First-principles data

| Crystal | Symmetry | Case | Method | Remark | Result |
|---|---|---|---|---|---|
| tetragonal VCo₃Ni₄ | I4/mmm, No. 139 | (100) slab, 3.4 Å film | DFT (PBEsol) | - | mean density of states in a window of roughly ±0.2 eV centred on E_F 1.338 states/eV per atom; spin polarization near the Fermi level -54.86 %; max. atomic spin moment m_s 1.838 μ_B |
| orthorhombic Mg₂YIn₃ | Cmmm, No. 65 | (100) slab, 4.5 Å film | MS0 | doubtful | mean density of states in a window of roughly ±0.2 eV centred on E_F 0.754 states/eV per atom |
| tetragonal Ca₄PtAu | P4/mmm, No. 123 | (101) slab, 4.0 Å film | DFT (r2SCAN) | - | mean density of states in a window of roughly ±0.2 eV centred on E_F 0.679 states/eV per atom |
| tetragonal Y₅PdCu₄ | P4/mmm, No. 123 | (110) slab, 9.7 Å film | DFT (PBEsol) | - | mean density of states in a window of roughly ±0.2 eV centred on E_F 0.843 states/eV per atom |
| BaVS₃ (barium vanadium sulfide) | - | (110) surface slab, about 11 Å thick | DFT (r2SCAN) | - | mean density of states in a window of roughly ±0.2 eV centred on E_F 0.301 states/eV per atom; spin polarization near the Fermi level 62.88 %; max. atomic spin moment m_s 1.054 μ_B |
| LaYbO3 | Pnma | (100) surface, 6.0 Å film | DFT (r2SCAN) | 4f levels left out | mean density of states in a window of roughly ±0.2 eV centred on E_F 1.673 states/eV per atom |
| Sc5GeTe5 | C2/m | (100) surface, 6.0 Å film | DFT (r2SCAN) | - | mean density of states in a window of roughly ±0.2 eV centred on E_F 0.515 states/eV per atom |
| tetragonal YAg₈ | I4/mmm, No. 139 | (101) slab, 7.6 Å film | optB86b-vdW | doubtful | mean density of states in a window of roughly ±0.2 eV centred on E_F 0.519 states/eV per atom |
| tetragonal MnFeSn₄ | I422, No. 97 | (100) slab, 6.5 Å film | hybrid DFT (HSE06) | - | mean density of states in a window of roughly ±0.2 eV centred on E_F 0.493 states/eV per atom; spin polarization near the Fermi level 3.18 %; max. atomic spin moment m_s 3.975 μ_B |
| tetragonal TaWSi₄ | P4/mmm, No. 123 | (110) slab, 11.4 Å film | hybrid DFT (HSE06) | - | mean density of states in a window of roughly ±0.2 eV centred on E_F 0.405 states/eV per atom |
| Au₂Al | - | (110) surface slab, about 8 Å thick, with Ga for the outermost Al | HSEsol | doubtful | mean density of states in a window of roughly ±0.2 eV centred on E_F 0.304 states/eV per atom |
| RhCu8 | I4/mmm | - | r2SCAN+D3(BJ)-ATM | - | mean density of states in a window of roughly ±0.2 eV centred on E_F 0.408 states/eV per atom |
| AgCu3Al2 | P3m1 | - | DFT (r2SCAN) | - | mean density of states in a window of roughly ±0.2 eV centred on E_F 0.287 states/eV per atom |
| trigonal NiBiTe | P3m1, No. 156 | (112̄0) slab, 4.0 Å film | DFT (r2SCAN) | doubtful | mean density of states in a window of roughly ±0.2 eV centred on E_F 0.847 states/eV per atom |
| IrPd2Te6 | P-31m | (10-10) surface, 12.3 Å film | DFT (r2SCAN) | - | mean density of states in a window of roughly ±0.2 eV centred on E_F 0.538 states/eV per atom |
| Nb3Pd | Cmmm | (010) surface, 8.7 Å film | DFT (PBEsol) | - | mean density of states in a window of roughly ±0.2 eV centred on E_F 1.028 states/eV per atom |